Computed values

wurtzite-stannite Cu2ZnGeS4 [Pmn21] (temperature: 300) was studied in Boltzmann equation in the hybrid HSE06, where its average lattice thermal conductivity at 300 K from the Boltzmann transport equation (HSE06) equals 7.44 W/(m·K), its lattice thermal conductivity along the least conductive direction at 300 K (BTE, HSE06) equals 6.48 W/(m·K), its ratio of κL along the most conductive direction to that along the least conductive at 300 K (Boltzmann transport, HSE06) equals 1.25, its average phonon linewidth-to-frequency ratio at 300 K from the Boltzmann transport equation with HSE06 equals 3.00 % and its relative coherence contribution to the lattice thermal conductivity at 300 K (BTE, HSE06) equals 2.00 %.

Within r2SCAN, LiTi3O6(421) surface [C2/c, no. 15] is found to have a surface energy of 0.88 J/m^2.

Hf3Ge2 [P4/mbm, no. 127] was studied in r2SCAN, where its enthalpy of formation equals -0.76 eV per atom.

AgCuZnSiTe4 [I-4, no. 82] (temperature: 300) was studied in HSE06, where its largest principal value of the lattice thermal conductivity tensor at 300 K (HSE06) equals 2.99 W/(m·K), its directionally averaged lattice thermal conductivity κL of the isotopically pure crystal at 300 K from the HSE06 phonon BTE equals 3.01 W/(m·K), its proportion of heat-carrying phonon scattering due to 4-phonon interactions at 300 K (Peierls-Boltzmann equation, HSE06 hybrid functional) equals 15.3 %, its MFP below which phonons contribute 50% of κ_lat at 300 K (HSE06, BTE) equals 101.3 nm, its 300 K lattice thermal conductivity (LTC) along a from the Peierls–Boltzmann equation using HSE06 equals 2.99 W/(m·K) and its bb component of the lattice thermal conductivity tensor at 300 K (BTE with HSE06 force constants) equals 2.99 W/(m·K).

Within r2SCAN0, of the electrons alone, at long wavelengths, phoenicochroite (Pb2CrO5) is found to have a linear birefringence of 0.125 and a refractive index n of 2.085. In experiments on Pb2CrO5 (C2/m), the refractive index is 2.38 (phoenicochroite, single crystal, at 589 nm, middle principal value).

Within r2SCAN, epsilon-Fe2N-type W2C(10-10) surface is found to have a WF of 4.23 eV. In the lab, W2C (phase not stated) shows a work function of 4.58 eV (Richardson constant 190 A/cm2K2).

Y2AuTe [Cmcm] was studied in r2SCAN+rVV10, where its calculated density equals 7.90 g/cm3, its energy above the lowest-energy combination of other phases equals 25 meV/atom, its atomisation energy per atom equals 5.00 eV per atom and its total DOS at the Fermi energy equals 0.48 per eV per atom.

CsErTe2 [P63/mmc] was studied in HSEsol (remark: 4f levels left out), where its calculated minimum direct energy gap equals 2.67 eV and its calculated band gap in the presence of spin-orbit coupling equals 1.56 eV.

Within r2SCAN, Ti6AlGe [P-6m2] is found to have a spread of the SC gap Δ(k) over the FS (r2SCAN, incl. any SOC correction) of 65 %, a clean-limit London penetration depth (r2SCAN, with any spin-orbit correction) of 97 nm, a r2SCAN superconducting coherence length in the clean limit, including any spin-orbit correction of 221 nm, a λ × mean-squared phonon energy from r2SCAN (SOC correction included, if any) of 264 meV² and an ω_log (r2SCAN, with any SOC correction) of 20.5 meV.

Within r2SCAN, Be4WO7 [F-43m] is found to have an enthalpy of formation of -2.72 eV per atom.

Within r2SCAN+rVV10, Ba5SbTe2I2 [C2/m] is found to have a magnetization M of 0.00 Bohr magnetons per atom.

Nb3SBr6Cl [Cm] was studied in HSE06, where its calculated minimum direct energy gap equals 1.62 eV.

Within r2SCAN, ZrMoN2 [Pnma, no. 62] is found to have a magnetization M of 0.00 Bohr magnetons per atom.

Within r2SCAN, Y3Ge3Si2 [Fdd2] is found to have a magnetization M of 0.00 Bohr magnetons per atom.

Within r2SCAN+rVV10, AgMg2GaTe4 [Pmn21, no. 31] is found to have a magnetization M of 0.00 Bohr magnetons per atom.

Within r2SCAN, Ba2Mg6Si3 [P-62m] is found to have a r2SCAN resistivity of a square wire of width 8 nm at 300 K, including any spin-orbit correction of 74.6 μΩ cm, an electron transport relaxation time τtr at 300 K (Drude model, r2SCAN, incl. any SOC correction) of 10.0 fs, a ρph(77 K) from Ziman's resistivity formula of 16.08 μΩ cm, a Drude plasma frequency from r2SCAN, SOC-corrected where applicable of 2.06 eV, a temperature coefficient of the phonon-limited resistivity at 300 K (r2SCAN, with any spin-orbit correction) of 0.369 % per K and a ρ_max/ρ_min over directions (r2SCAN, SOC-corrected where applicable) of 3.24.

orthorhombic Gd2TiO5 was studied in r2SCAN+U, where its calculated VBM–CBM gap equals 3.93 eV.

Within Boltzmann equation in r2SCAN, with Ca's mass set to 137.3, rosiaite-type CaSb2O6 (temperature: 300, mass of: Ca, mass: 137.3) is found to have a Tr(κph)/3 at T = 300 K from the phonon Boltzmann equation at the r2SCAN level, with one atomic species assigned a different mass of 10.40 W/(m·K), a largest eigenvalue of κ_lat (r2SCAN, phonon BTE, T = 300 K, one element's mass altered) of 12.62 W/(m·K), a lowest directional κL at 300 K (r2SCAN, phonon BTE, mass of one element altered) of 5.97 W/(m·K), a κL,max/κL,min at 300 K (r²SCAN, BTE, mass of one element modified) of 2.11, an isotopically pure average lattice thermal conductivity at 300 K (r2SCAN, BTE, one element's mass changed) of 10.63 W/(m·K) and a r²SCAN BTE mode-averaged phonon linewidth normalized by frequency at 300 K with mass substitution on one element of 0.84 %.

CdZn4S5 [R3m] was studied in r2SCAN+rVV10, where its calculated density equals 4.35 g/cm3, its energy above the lowest-energy combination of other phases equals 20 meV/atom and its atomisation energy per atom equals 3.25 eV per atom.

Within optB86b-vdW, ScSe3 [P21/m, no. 11] is found to have a calculated density of 5.05 g/cm3, an energy above the lowest-energy combination of other phases of 111 meV/atom and a total DOS at the Fermi energy of 0.48 per eV per atom.

Within r2SCAN+rVV10, CaCuInTe3 [P1, no. 1] is found to have an average volume per atom of 30.2 A^3/atom.

BaAg2Zn3 [P6/mmm, no. 191] was studied in r2SCAN, where its modulus of rigidity (G) equals 20 GPa and its modulus of elasticity in tension equals 53 GPa.

Within Boltzmann equation in PET-OMat, on a structure that the potential relaxed and DFT didn't, LaGdO2 [R-3m, no. 166] (temperature: 300) is found to have an average phonon broadening relative to mode frequency at 300 K from the BTE with a machine-learning force field of 0.48 %, a proportion of lattice thermal conductivity due to interband phonon tunnelling at 300 K (Boltzmann transport, machine-learned interatomic potential) of 0.39 %, a four-phonon scattering rate normalized to the total rate for heat-carrying phonons at 300 K (BTE with MLP force constants) of 38.3 % and a Λ50 at 300 K (phonon BTE, MLIP) of 61.3 nm.

Within r2SCAN, Y5Sn3 [P63/mcm, no. 193] (remark: the magnetic order is undecided) is found to have a maximum on-site magnetic moment of 0.04 μB, a magnetic polarization J of 0.02 T, an unsigned degree of spin polarisation at EF of 1 % and a lowest energy among non-FM spin configurations, referenced to FM of 0.0 meV per magnetic atom.

Zr2Co3Ge4 [Cmce] was studied in r2SCAN, where its maximum on-site magnetic moment equals 0.74 μB, its magnetic polarization J equals 0.00 T, its unsigned degree of spin polarisation at EF equals 0.00 % and its lowest energy among non-FM spin configurations, referenced to FM equals -6 meV per magnetic atom.

Within r2SCANh, Zn2ScSbO6 [R3, no. 146] is found to have a calculated minimum direct energy gap of 4.37 eV, a calculated band gap in the presence of spin-orbit coupling of 4.36 eV, a calculated density of 5.94 g/cm3 and an energy above the lowest-energy combination of other phases of 7 meV/atom.

SrIn2Bi2(10-10) surface [P63/mmc, no. 194] was studied in r2SCAN+rVV10, where its surface energy equals 0.56 J/m^2.

Within r2SCAN, the (001) surface of Ca3UO6 [P21/c] is found to have a surface energy of 1.06 J/m^2.

HfS2 [P-3m1, no. 164] was studied in r2SCAN, where its bulk modulus B0 equals 28 GPa. When it is measured, the bulk modulus is 31.9 GPa.

AlGeSe [R-3m, no. 166] was studied in r2SCAN+rVV10, where its magnetization M equals 0.00 Bohr magnetons per atom.

ZnIn2SnP4 [I-4, no. 82] (temperature: 600, bands: hse06, carriers: electrons, doping: 19) was studied in AMSET without the carriers' screening of phonons (r2SCAN's bands fitted to HSE06's, with spin-orbit coupling), where its AMSET-calculated electron mobility μe at 600 K equals 606 cm²/Vs, its AMSET electron mobility along the second-best axis at 600 K equals 610 cm²/Vs, its POP share of the total electron scattering rate at 600 K (pure crystal) equals 94 %, its intrinsic electron–polar-phonon scattering rate at 600 K equals 20.9 per ps, its μe (n = 10¹⁹ cm⁻³, 600 K, AMSET) equals 297 cm²/Vs and its electrical conductivity at an electron concentration of 10¹⁹ cm⁻³ and 600 K (AMSET) equals 476 S/cm.

Within r2SCAN+rVV10, SrAg2Sn2 [I4/mmm, no. 139] is found to have a calculated VBM–CBM gap of 0.00 eV.